| crystal | symmetry | case | theory | remark | isotropic ²⁷Al hyperfine coupling a [MHz] | axial ²⁷Al hyperfine coupling b (A∥ = a + 2b) [MHz] |
|---|---|---|---|---|---|---|
| w-aluminum nitride | - | C_N-C_N complex, charge -1, spin 1/2, about Cs symmetry, nucleus: Al with 2 N at 1.89 Å and 2 C at 1.94 to 1.97 Å, 1.97 Å from the atom with the most spin | r²SCAN on HSE06 geometries | the isotropic part lacks core polarization | -45.7 | 12.9 |
| θ-aluminium oxide | C2/m | V_O-Ga_Al complex, charge -1, spin 1/2, on the Al site with 4 O at a mean 1.77 Å and the O site with 3 Al at a mean 1.79 Å, about C1 symmetry, nucleus: Al with 3 O at 1.81 to 1.88 Å and 1 Ga at 2.42 Å, 2.99 Å from the atom with the most spin | r²SCAN on HSE06 geometries | the isotropic part lacks core polarization | 21.1 | 17.1 |